Calculated properties

crystal	symmetry	system	method	remark	¹⁷O A-tensor eigenvalue of smallest magnitude [MHz]	intermediate-magnitude principal value of the ¹⁷O hyperfine tensor [MHz]	largest-magnitude principal value of the ¹⁷O hyperfine tensor [MHz]	core spin-polarisation contribution to A_iso(¹⁷O) [MHz]
α-quartz SiO2	P3221	Cr on Si's site, charge 0, spin 1, about C2 symmetry, nucleus: O with 1 Si at 1.62 Å and 1 Cr at 1.74 Å, 1.74 Å from the atom with the most spin, mean of 2 alike, the lower in isotropic coupling's size of 2 such	HSE06 hybrid DFT	-	-0.25	-3.52	8.42	2.47
monoclinic HfO2	P21/c	P on O's site, charge +2, spin 1/2, on the O site with 3 Hf at a mean 2.08 Å, about C1 symmetry, nucleus: O with 1 P at 1.69 Å and 3 Hf at 2.20 to 2.26 Å, 1.69 Å from the atom with the most spin	HSE06 hybrid DFT	this charge is never the stable one	-3.63	-5.20	-37.9	8.09
α-alumina	R-3c, #167	substitutional magnesium on the aluminum site, charge 0, spin 1/2, about C1 symmetry, nucleus: O with 3 Al at 1.87 to 2.05 Å and 1 Mg at 2.34 Å, with the most spin	HSE06 hybrid DFT	-	59.4	59.7	-268	91.7
hafnon (hafnium silicate)	-	defect pair of a vacant oxygen site and a vacant hafnium site, charge -3, spin 1/2, about Cs symmetry, nucleus: O with 1 Si at 1.63 Å and 2 Hf at 2.19 to 2.28 Å, 1.63 Å from the atom with the most spin	HSE06 hybrid DFT	-	-63.4	-65.3	-109	10.4
IGZO (InGaZnO4)	P2/m, #10	substitutional iridium on the gallium site, Ga and Zn ordered in rows, charge +3, spin 1/2, about Cs symmetry, nucleus: O with 1 Ir at 1.92 Å and 3 In at 2.30 to 2.33 Å, 1.92 Å from the atom with the most spin	HSE06 hybrid DFT	-	9.00	10.0	-46.5	15.1
B4 zinc oxide	-	substitutional nitrogen on the oxygen site, charge +1, spin 1, about C1 symmetry, nucleus: O with 4 Zn at 1.96 to 1.99 Å, 3.12 Å from the atom with the most spin	HSE06 hybrid DFT	this charge is never the stable one	0.06	0.22	-10.7	2.92
beta-gallium oxide	-	substitutional chromium on the gallium site, charge +2, spin 1/2, on the Ga site with 4 O at a mean 1.84 Å, about Cs symmetry, nucleus: O with 1 Cr at 1.69 Å and 1 Ga at 2.14 Å, 1.69 Å from the atom with the most spin	HSE06 hybrid DFT	-	9.09	11.8	-15.9	-2.90